Calculated properties

Rh2CuAl4 in P4/mmm by PET-MAD-S 1.6 (machine-learned potential) (remark: without LO-TO splitting) -> highest Γ-point phonon frequency 350 cm⁻¹
IrAsTe in Pca2_1 by PET-MAD-S 1.6 (machine-learned potential) (remark: without LO-TO splitting) -> highest Γ-point phonon frequency 246 cm⁻¹